Relaxed structures from a DFT study of Zn on In's site in InAl3P4 (P-43m)

They can include metastable forms and reference structures, such as a clean host or a free molecule. Learned potentials proposed many of the starting structures, and made any amorphous part.

A periodic cell (Al18In5P24Zn, charge -1), relaxed in r2SCAN:
48
Lattice="-5.5794 -5.5794 5.5794 -5.5794 5.5794 5.5794 -5.5794 0 -11.1589" pbc="T T T"
P -7.045 1.466 -7.038
Al -8.411 -2.827 -5.574
In -5.587 -0.001 -5.59
Al -8.407 2.822 -5.61
P -9.789 -4.205 -4.216
P -7.048 -1.467 -4.137
P -9.706 1.46 -4.13
Al -11.15 -2.828 -2.838
Al -5.583 -2.786 -2.793
Al -8.375 -0.002 -2.801
Al -2.753 0.021 -2.76
Al -11.185 2.825 -2.833
P -7.043 -4.134 -1.47
P -9.708 -1.473 -1.478
P -4.12 -1.453 -1.46
P -12.622 1.469 -1.479
P -7.036 1.452 -1.46
P -9.704 4.125 -1.47
Al -8.369 -2.791 -0.008
In -11.171 -0.002 -0.031
In -5.572 -0.001 0.01
Al -8.371 2.797 -0.006
P -12.62 -1.452 1.444
P -1.378 -1.373 1.366
P -9.71 1.45 1.444
P -9.696 -4.132 1.456
P -7.031 -1.469 1.462
P -4.122 1.464 1.463
P -7.033 4.129 1.451
Al -13.989 0.023 2.742
Al -11.159 -2.787 2.777
Al -5.592 -2.831 2.821
Al -8.365 0.001 2.785
Al -2.753 -0.016 2.752
Al -5.556 2.824 2.816
P -9.688 -1.471 4.116
P -4.111 -1.458 4.102
P -7.029 1.456 4.118
P -6.959 -4.201 4.199
Al -8.332 -2.825 5.563
In -11.145 -0.002 5.57
In -5.574 -0.012 5.571
Al -8.333 2.821 5.592
Zn -5.586 5.578 5.567
P -7.046 -1.451 7.038
P -9.693 1.466 7.024
Al -8.408 -0.018 8.393
P -9.785 -1.375 9.777

A periodic cell (Al18In5P24Zn, charge +1), relaxed in r2SCAN with forces of up to 0.11 eV/Å left:
48
Lattice="-5.5794 -5.5794 5.5794 -5.5794 5.5794 5.5794 -5.5794 0 -11.1589" pbc="T T T"
P -6.378 -0.795 -9.478
Al -8.273 0.155 -8.337
P -7.125 1.53 -6.84
Al -8.258 -2.665 -5.832
In -11.117 -0.005 -5.554
In -5.62 -0.014 -5.538
Al -8.439 2.895 -5.488
P -7.141 -1.52 -4.118
P -9.721 1.484 -4.089
P -10.301 -4.709 -3.874
Al -8.425 -0.006 -2.768
Al -2.754 0.033 -2.835
Al -5.6 2.795 -2.777
Al -11.299 -2.865 -2.715
Al -11.032 2.893 -2.724
P -4.161 -1.426 -1.553
P -7.094 -4.132 -1.469
P -9.758 -1.506 -1.491
P -15.273 -1.388 -1.457
P -7.039 1.425 -1.452
P -12.578 1.464 -1.545
P -9.65 4.06 -1.248
Al -8.418 -2.801 -0.016
In -11.172 -0.016 -0.006
In -5.565 -0.008 0
Al -8.303 2.721 0.096
P -7.046 -1.468 1.403
P -4.086 1.458 1.418
P -9.737 -4.121 1.462
P -12.638 -1.406 1.51
P -9.707 1.407 1.481
P -6.983 4.126 1.473
Al -5.598 -2.782 2.728
Al -8.365 -0.052 2.772
Al -11.209 2.736 2.753
Al -5.49 2.826 2.771
Al -14.031 -0.096 2.902
P -4.116 -1.403 4.014
P -6.985 -4.136 4.083
P -9.687 -1.475 4.121
P -6.95 1.414 4.057
Al -8.561 2.575 5.241
Al -8.327 -2.816 5.532
In -11.167 -0.009 5.531
P -7.016 -1.485 7
P -9.662 1.487 6.99
Al -8.346 -0.023 8.309
Zn -11.145 0.027 10.739

A periodic cell (Al18In5P24Zn, atomic moments summing to 0.5 μB), relaxed in r2SCAN with forces of up to 0.11 eV/Å left:
48
Lattice="-5.5794 -5.5794 5.5794 -5.5794 5.5794 5.5794 -5.5794 0 -11.1589" pbc="T T T"
Al -8.333 -0.015 -8.402
P -7.04 1.465 -7.033
Al -8.397 -2.808 -5.596
In -5.578 -0.005 -5.58
Al -8.403 2.81 -5.606
P -9.792 -4.172 -4.223
P -7.051 -1.463 -4.137
P -9.704 1.46 -4.13
Al -11.173 -2.812 -2.829
Al -8.372 -0.005 -2.798
Al -11.182 2.814 -2.836
Al -5.581 2.789 -2.796
Al -2.748 -0.011 -2.749
P -7.061 -4.129 -1.491
P -9.707 -1.472 -1.479
P -4.124 -1.462 -1.455
P -12.625 1.469 -1.485
P -7.032 1.452 -1.454
P -9.711 4.121 -1.471
P -15.355 -1.372 -1.381
Al -8.369 -2.793 -0.008
In -11.172 -0.001 -0.037
In -5.565 -0.001 0.013
Al -8.37 2.794 -0.007
P -12.614 -1.458 1.435
P -1.386 -1.373 1.369
P -9.708 1.45 1.439
P -9.681 -4.128 1.474
P -7.029 -1.468 1.46
P -4.118 1.47 1.469
P -7.027 4.125 1.454
Al -13.992 -0.014 2.732
Al -5.572 -2.812 2.812
Al -8.366 -0.006 2.782
Al -11.161 2.789 2.777
Al -5.561 2.815 2.821
P -9.69 -1.466 4.117
P -4.112 -1.441 4.103
P -7.037 1.459 4.117
P -6.95 -4.17 4.211
Al -8.344 -2.807 5.581
In -11.158 -0.005 5.56
In -5.577 -0.003 5.57
Al -8.338 2.811 5.593
Zn -5.586 5.529 5.569
P -7.048 -1.436 7.037
P -9.703 1.464 7.018
Al -8.409 -0.015 8.387

A periodic cell (Al36In11P48Zn, charge -1), relaxed in r2SCAN:
96
Lattice="5.5794 11.1589 5.5794 5.5794 5.5794 -11.1589 -5.5794 11.1589 -5.5794" pbc="T T T"
P 1.452 15.283 -12.622
Al 2.783 13.952 -11.165
In 0.001 16.747 -11.173
Al 2.79 19.531 -11.165
P 4.126 9.699 -9.705
P 1.457 12.616 -9.7
P -1.451 15.287 -9.71
P 4.127 15.281 -9.707
P 1.461 18.198 -9.699
P 4.129 20.861 -9.707
P 7.037 23.782 -9.699
Al 5.601 8.329 -8.41
Al 2.791 11.148 -8.373
Al -0.007 13.945 -8.366
Al 5.589 13.955 -8.364
Al 2.791 16.733 -8.368
Al 5.589 19.531 -8.366
Al 2.793 22.317 -8.368
Al 5.556 25.145 -8.409
P 4.117 7.04 -7.048
P 1.447 9.707 -7.03
P 7.028 9.691 -7.048
P -1.471 12.618 -7.041
P 4.119 12.619 -7.042
P 1.448 15.287 -7.029
P 7.044 15.283 -7.03
P 9.778 18.119 -6.958
P 4.118 18.2 -7.039
P 1.455 20.864 -7.03
P 7.046 20.853 -7.023
P 4.124 23.786 -7.048
Al 2.791 8.366 -5.585
In -0.015 11.169 -5.577
In 5.594 11.167 -5.588
Al -2.831 13.908 -5.557
Al 2.79 13.95 -5.578
Al 8.411 13.987 -5.554
In -0.009 16.746 -5.565
In 5.591 16.746 -5.581
Al 2.79 19.529 -5.569
Al 8.408 19.488 -5.596
In 5.575 22.32 -5.584
P -4.202 12.535 -4.201
P 9.786 15.364 -4.206
P 1.458 7.037 -4.121
P -1.464 9.704 -4.127
P 4.13 9.707 -4.132
P 1.46 12.618 -4.117
P 7.05 12.625 -4.125
P -1.469 15.271 -4.13
P 4.128 15.285 -4.125
P 1.454 18.204 -4.108
P 7.044 18.194 -4.118
P 4.116 20.87 -4.114
Al 2.785 5.569 -2.787
Al -0.008 8.372 -2.796
Al 5.58 8.371 -2.788
Al -2.829 11.176 -2.828
Al 2.791 11.153 -2.789
Al 5.588 13.95 -2.788
Al -0.007 13.951 -2.788
Al -2.783 16.733 -2.782
Al 2.791 16.738 -2.786
Al 8.408 16.711 -2.829
Al 5.579 19.524 -2.794
Al 2.748 22.291 -2.751
Al 0.025 19.567 -2.748
P 1.453 4.118 -1.453
P -1.464 7.036 -1.463
P 4.117 7.039 -1.46
P 1.452 9.702 -1.452
P -1.47 12.613 -1.47
P 4.12 12.62 -1.46
P 1.453 15.282 -1.451
P 7.044 15.291 -1.462
P -1.46 18.207 -1.461
P 4.11 18.208 -1.455
P 1.373 20.944 -1.371
Zn -0.003 0.005 -0.002
In -0.001 5.578 -0.001
Al 2.794 8.374 0.01
In 0.001 11.174 0.001
In 5.578 11.166 0.012
Al 8.365 13.945 0
Al 2.792 13.951 0.01
In 5.574 16.741 -0.004
In -0.001 16.758 -0.001
Al 2.749 19.565 -0.021
P 1.461 7.034 1.462
P 4.128 9.704 1.463
P 1.471 12.613 1.471
P 7.04 12.616 1.464
P 4.136 15.274 1.466
Al 2.83 11.176 2.83
Al 5.561 13.908 2.83
Al 2.783 16.731 2.783

A periodic cell (Al36In11P48Zn, atomic moments summing to 0.5 μB), relaxed in r2SCAN:
96
Lattice="5.5794 11.1589 5.5794 5.5794 5.5794 -11.1589 -5.5794 11.1589 -5.5794" pbc="T T T"
Al 2.794 22.313 -13.942
P 1.457 15.277 -12.619
In -0.004 11.161 -11.157
Al 2.788 13.952 -11.159
In 0.005 16.747 -11.172
Al 2.795 19.528 -11.164
P 4.131 9.696 -9.709
P 1.454 12.615 -9.697
P -1.451 15.284 -9.706
P 4.126 15.287 -9.705
P 1.46 18.196 -9.7
P 4.124 20.86 -9.701
P 7.034 23.768 -9.701
Al 5.605 8.333 -8.413
Al 2.793 11.152 -8.375
Al -0.008 13.948 -8.361
Al 5.584 13.955 -8.368
Al 2.789 16.737 -8.364
Al 0.001 19.527 -8.368
Al 5.587 19.529 -8.368
Al 2.791 22.322 -8.367
Al 5.57 25.139 -8.404
P 4.126 7.039 -7.047
P 1.45 9.705 -7.031
P 7.034 9.682 -7.05
P -1.469 12.616 -7.031
P 4.121 12.617 -7.043
P 1.449 15.284 -7.026
P 7.043 15.28 -7.037
P 9.778 18.114 -6.958
P 4.118 18.203 -7.035
P 7.045 20.848 -7.025
P 1.453 20.862 -7.031
P 4.127 23.784 -7.043
Al 2.789 2.793 -5.581
In 0 5.583 -5.582
Al 2.795 8.37 -5.586
In -0.012 11.17 -5.572
In 5.594 11.163 -5.596
Al -2.833 13.912 -5.552
Al 2.789 13.948 -5.577
Al 8.406 13.981 -5.569
In -0.016 16.742 -5.564
In 5.586 16.743 -5.586
Al 2.783 19.53 -5.567
Al 8.409 19.494 -5.597
P -4.203 12.525 -4.202
P 9.792 15.346 -4.213
P 1.461 7.035 -4.125
P -1.461 9.699 -4.123
P 4.133 9.704 -4.131
P 1.46 12.617 -4.115
P 7.048 12.621 -4.133
P -1.471 15.263 -4.123
P 4.127 15.283 -4.127
P 1.445 18.2 -4.108
P 7.039 18.193 -4.129
P 4.104 20.868 -4.105
Al 2.784 5.573 -2.785
Al -0.002 8.372 -2.793
Al -2.83 11.179 -2.829
Al 2.795 11.156 -2.789
Al -0.007 13.949 -2.783
Al 5.587 13.95 -2.794
Al 2.791 16.743 -2.786
Al 8.414 16.732 -2.837
Al 5.579 19.529 -2.792
Al 0.011 19.563 -2.751
Al 2.741 22.312 -2.744
P -1.462 7.036 -1.462
P 4.116 7.037 -1.457
P 1.452 9.706 -1.453
P -1.474 12.609 -1.473
P 4.124 12.62 -1.458
P 1.457 15.28 -1.455
P 7.051 15.289 -1.474
P -1.458 18.195 -1.459
P 4.115 18.206 -1.451
P 1.451 4.115 -1.447
P 1.367 20.926 -1.363
Zn -0.005 0.02 -0.004
In 0.001 5.587 0
Al 2.789 8.375 0.005
In -0.002 11.179 -0.001
In 5.574 11.163 0.011
Al 2.788 13.949 0.008
In -0.004 16.745 -0.002
Al 2.753 19.558 -0.007
P 1.462 7.034 1.463
P 4.12 9.7 1.463
P 1.47 12.61 1.471
P 7.031 12.617 1.46
P 4.134 15.267 1.465
Al 2.829 11.182 2.83
Al 5.561 13.915 2.831
Al 2.786 16.733 2.786

A periodic cell (Al18In5P24Zn, charge +1), relaxed in HSE06:
48
Lattice="-5.5794 -5.5794 5.5794 -5.5794 5.5794 5.5794 -5.5794 0 -11.1589" pbc="T T T"
P -6.369 -0.787 -9.473
Al -8.261 0.158 -8.333
P -7.132 1.54 -6.827
Al -8.243 -2.649 -5.853
In -11.119 -0.007 -5.553
In -5.621 -0.015 -5.552
Al -8.445 2.902 -5.476
P -12.583 -1.494 -4.154
P -7.138 -1.518 -4.123
P -9.732 1.487 -4.083
P -10.307 -4.711 -3.868
Al -8.421 0 -2.773
Al -2.751 0.036 -2.835
Al -5.597 2.793 -2.786
Al -11.294 -2.873 -2.703
Al -11.031 2.906 -2.717
P -4.165 -1.422 -1.554
P -12.577 1.459 -1.556
P -7.093 -4.136 -1.473
P -9.752 -1.5 -1.492
P -15.264 -1.398 -1.463
P -7.031 1.425 -1.457
P -9.638 4.048 -1.233
Al -8.418 -2.807 -0.017
In -11.176 -0.018 -0.008
In -5.565 -0.005 0.004
Al -8.293 2.708 0.106
P -7.051 -1.468 1.4
P -4.081 1.452 1.423
P -9.74 -4.132 1.456
P -12.639 -1.399 1.517
P -9.714 1.402 1.481
P -6.982 4.126 1.475
Al -5.604 -2.783 2.725
Al -8.369 -0.055 2.772
Al -11.211 2.737 2.753
Al -5.486 2.826 2.766
Al -14.043 -0.096 2.907
P -4.121 -1.396 4.005
P -6.947 1.41 4.049
P -6.998 -4.122 4.082
P -9.698 -1.472 4.124
Al -8.573 2.56 5.227
Al -8.334 -2.809 5.538
In -11.167 -0.003 5.541
P -9.658 1.491 6.996
Al -8.345 -0.032 8.302
Zn -11.149 0.025 10.73

A periodic cell (Al18In5P24Zn, net moment 1 μB), relaxed in HSE06 with forces of up to 0.17 eV/Å left:
48
Lattice="-5.5794 -5.5794 5.5794 -5.5794 5.5794 5.5794 -5.5794 0 -11.1589" pbc="T T T"
P -7.04 1.457 -7.036
Al -8.385 -2.795 -5.608
In -5.575 -0.002 -5.58
Al -8.397 2.803 -5.606
P -9.784 -4.145 -4.219
P -7.044 -1.463 -4.135
P -9.705 1.461 -4.131
Al -11.183 -2.802 -2.82
Al -8.371 0 -2.802
Al -11.183 2.812 -2.834
Al -5.58 2.785 -2.795
Al -2.742 -0.014 -2.743
P -7.068 -4.133 -1.497
P -9.704 -1.47 -1.477
P -4.123 -1.465 -1.454
P -7.028 1.447 -1.453
P -12.623 1.463 -1.484
P -9.713 4.118 -1.468
P -15.342 -1.385 -1.386
Al -8.37 -2.796 -0.007
In -11.174 -0.002 -0.033
In -5.561 0.001 0.014
Al -8.368 2.79 -0.008
P -12.614 -1.465 1.436
P -1.392 -1.383 1.373
P -9.71 1.448 1.436
P -9.675 -4.134 1.478
P -7.032 -1.466 1.457
P -4.115 1.467 1.471
P -7.028 4.123 1.455
Al -13.996 -0.023 2.729
Al -5.565 -2.802 2.803
Al -8.367 0 2.782
Al -2.755 -0.019 2.756
Al -11.16 2.785 2.778
Al -5.56 2.813 2.819
P -9.697 -1.461 4.116
P -4.118 -1.436 4.107
P -7.039 1.463 4.116
P -6.951 -4.145 4.211
Al -8.355 -2.795 5.586
In -11.164 -0.003 5.561
In -5.582 0.005 5.57
Al -8.342 2.806 5.595
Zn -5.584 5.514 5.566
P -7.048 -1.435 7.035
P -9.706 1.457 7.02
Al -8.407 -0.015 8.386

A periodic cell (Al18In5P24Zn, charge -1), relaxed in HSE06:
48
Lattice="-5.5794 -5.5794 5.5794 -5.5794 5.5794 5.5794 -5.5794 0 -11.1589" pbc="T T T"
P -7.05 1.461 -7.049
Al -8.408 -2.825 -5.574
In -5.592 0 -5.595
Al -8.404 2.82 -5.616
P -9.78 -4.194 -4.205
P -7.046 -1.465 -4.136
P -9.706 1.461 -4.136
Al -11.147 -2.826 -2.832
Al -5.581 -2.787 -2.796
Al -8.373 0.003 -2.802
Al -2.754 0.026 -2.761
Al -11.189 2.818 -2.833
P -7.042 -4.129 -1.471
P -9.705 -1.465 -1.473
P -4.112 -1.459 -1.465
P -7.031 1.45 -1.455
P -12.62 1.462 -1.473
P -9.71 4.124 -1.473
Al -8.372 -2.793 -0.006
In -11.17 -0.003 -0.024
In -5.56 -0.003 0.007
Al -8.369 2.802 -0.009
P -12.626 -1.455 1.445
P -1.38 -1.378 1.373
P -9.703 1.452 1.442
P -9.704 -4.134 1.454
P -7.031 -1.463 1.452
P -4.115 1.468 1.459
P -7.033 4.123 1.46
Al -13.987 0.024 2.746
Al -11.16 -2.785 2.778
Al -5.594 -2.822 2.816
Al -8.366 -0.002 2.786
Al -2.762 -0.025 2.751
Al -5.552 2.818 2.817
P -9.697 -1.465 4.123
P -4.12 -1.456 4.112
P -7.041 1.465 4.117
P -6.955 -4.197 4.19
Al -8.329 -2.826 5.554
In -11.156 -0.001 5.575
In -5.585 -0.006 5.569
Al -8.339 2.82 5.605
P -7.043 -1.459 7.034
P -9.699 1.458 7.03
Al -8.4 -0.022 8.389
P -9.776 -1.38 9.767
Zn -11.156 -0.002 11.149

A periodic cell (Al18In5P24Zn, charge +1), relaxed in DD-RSH-CAM with forces of up to 0.12 eV/Å left:
48
Lattice="-5.5794 -5.5794 5.5794 -5.5794 5.5794 5.5794 -5.5794 0 -11.1589" pbc="T T T"
P -6.371 -0.79 -9.462
Al -8.261 0.159 -8.328
P -7.136 1.542 -6.824
Al -8.247 -2.652 -5.852
In -11.118 -0.006 -5.553
In -5.622 -0.019 -5.553
Al -8.444 2.902 -5.472
P -12.582 -1.498 -4.153
P -7.143 -1.522 -4.121
P -9.731 1.489 -4.079
P -10.305 -4.711 -3.857
Al -8.421 0 -2.773
Al -2.754 0.037 -2.839
Al -5.598 2.793 -2.786
Al -11.296 -2.873 -2.698
Al -11.029 2.906 -2.712
P -4.163 -1.424 -1.559
P -12.579 1.46 -1.559
P -7.095 -4.133 -1.474
P -9.749 -1.502 -1.496
P -15.252 -1.409 -1.473
P -7.032 1.426 -1.458
P -9.632 4.044 -1.23
Al -8.419 -2.806 -0.018
In -11.177 -0.018 -0.01
In -5.563 -0.006 0.003
Al -8.29 2.705 0.109
P -7.055 -1.466 1.399
P -4.077 1.452 1.424
P -9.742 -4.129 1.454
P -12.64 -1.399 1.522
P -9.713 1.403 1.483
P -6.984 4.124 1.479
Al -5.605 -2.779 2.721
Al -8.37 -0.055 2.773
Al -11.212 2.737 2.751
Al -5.485 2.823 2.763
Al -14.041 -0.097 2.912
P -4.121 -1.399 4.002
P -6.947 1.411 4.047
P -7.01 -4.11 4.071
P -9.699 -1.472 4.121
Al -8.57 2.563 5.227
Al -8.337 -2.805 5.538
In -11.167 -0.001 5.543
P -9.652 1.497 6.998
Al -8.342 -0.033 8.297
Zn -11.149 0.026 10.724

A periodic cell (Al18In5P24Zn, net moment 1 μB), relaxed in DD-RSH-CAM with forces of up to 0.18 eV/Å left:
48
Lattice="-5.5794 -5.5794 5.5794 -5.5794 5.5794 5.5794 -5.5794 0 -11.1589" pbc="T T T"
Al -8.336 -0.021 -8.401
P -7.042 1.457 -7.039
Al -8.383 -2.792 -5.607
In -5.574 -0.003 -5.582
Al -8.396 2.802 -5.607
P -9.77 -4.135 -4.204
P -7.045 -1.463 -4.132
P -9.703 1.464 -4.129
Al -11.183 -2.799 -2.816
Al -8.371 0.001 -2.801
Al -11.184 2.809 -2.831
Al -5.581 2.785 -2.795
Al -2.747 -0.015 -2.748
P -7.068 -4.13 -1.496
P -9.701 -1.47 -1.478
P -4.121 -1.469 -1.458
P -7.03 1.448 -1.454
P -12.626 1.463 -1.485
P -9.71 4.114 -1.47
P -15.335 -1.394 -1.395
Al -8.37 -2.795 -0.007
In -11.175 -0.003 -0.032
In -5.56 0 0.012
Al -8.368 2.789 -0.008
P -12.616 -1.468 1.439
P -1.399 -1.392 1.382
P -9.709 1.45 1.437
P -9.676 -4.13 1.478
P -7.036 -1.465 1.457
P -4.111 1.467 1.472
P -7.031 4.12 1.456
Al -13.991 -0.024 2.735
Al -5.567 -2.799 2.8
Al -8.368 0.001 2.782
Al -11.16 2.786 2.778
Al -5.559 2.811 2.816
P -9.696 -1.462 4.112
P -4.118 -1.44 4.105
P -7.041 1.466 4.114
P -6.964 -4.135 4.197
Al -8.357 -2.793 5.585
In -11.165 -0.004 5.562
In -5.582 0.006 5.57
Al -8.344 2.805 5.596
Zn -5.583 5.52 5.567
P -7.048 -1.438 7.036
P -9.705 1.458 7.023
Al -8.405 -0.018 8.384

A periodic cell (Al18In5P24Zn, charge -1), relaxed in DD-RSH-CAM:
48
Lattice="-5.5794 -5.5794 5.5794 -5.5794 5.5794 5.5794 -5.5794 0 -11.1589" pbc="T T T"
P -7.05 1.461 -7.051
Al -8.405 -2.822 -5.572
In -5.591 -0.001 -5.597
Al -8.401 2.816 -5.616
P -9.77 -4.186 -4.196
P -7.047 -1.465 -4.133
P -9.704 1.463 -4.133
Al -11.146 -2.822 -2.828
Al -5.58 -2.787 -2.796
Al -8.372 0.004 -2.801
Al -2.757 0.027 -2.765
Al -11.189 2.814 -2.83
P -7.042 -4.126 -1.471
P -9.702 -1.465 -1.474
P -4.109 -1.462 -1.468
P -12.624 1.463 -1.473
P -7.032 1.452 -1.456
P -9.706 4.121 -1.476
Al -8.372 -2.792 -0.006
In -11.17 -0.004 -0.023
In -5.559 -0.004 0.005
Al -8.369 2.802 -0.009
P -12.628 -1.457 1.448
P -1.389 -1.387 1.382
P -9.701 1.454 1.443
P -9.704 -4.131 1.454
P -7.034 -1.462 1.453
P -4.112 1.468 1.459
P -7.036 4.121 1.463
Al -13.983 0.024 2.75
Al -11.162 -2.785 2.778
Al -5.595 -2.819 2.812
Al -8.367 -0.001 2.786
Al -2.765 -0.025 2.754
Al -5.552 2.815 2.814
P -9.696 -1.466 4.119
P -4.119 -1.459 4.111
P -7.044 1.467 4.116
P -6.964 -4.188 4.181
Al -8.332 -2.822 5.553
In -11.156 -0.002 5.575
In -5.585 -0.005 5.569
Al -8.342 2.817 5.605
P -7.043 -1.462 7.034
P -9.699 1.458 7.033
Al -8.397 -0.022 8.386
P -9.767 -1.39 9.758
Zn -11.156 -0.001 11.149
